DFT results

HSE06 run on Li2PbGeSeS3 (Cm) finished: density = 4.475 g/cc, ⟨dNN⟩ = 2.371 Å, unit-cell parameter a = 8.029 Å, unit-cell edge length b = 9.232 Å, c = 6.134 Å, angle β between the conventional lattice vectors a and c = 130.1 degrees
HSE06 run on In3AlP2As2 (R3m), on the lattice of Ga3AlP2As2 finished: calculated smallest valence-to-conduction band gap at the same k-point = 2.250 eV
PET-OMAD-S (machine-learned potential) run on NbMo2Cu (No. 40) finished: E_f = 0.12 eV per atom
rVV10 run on SnSc4Te7 (No. 164) (remark: doubtful: the gap is so narrow that the bands may be inverted) finished: CBM effective mass = 0.76 m_e
rev-vdW-DF2 run on ScAsS2 (No. 1) finished: E_f = -1.34 eV per atom
PBEsol+D3 run on Cd3Zn3Se5Te (P3m1) finished: hole conductivity effective mass (directional harmonic mean) = 0.257 m_e
GFN1-xTB (tight binding) run on Pt7Ag (Fm-3m) finished: K0 = 185 GPa
r2SCAN run on Ti2Se3 (No. 167), +1% equibiaxial strain in (0001) finished: lowest ω_opt(Γ) (< 0 if imaginary) = 86.27 cm⁻¹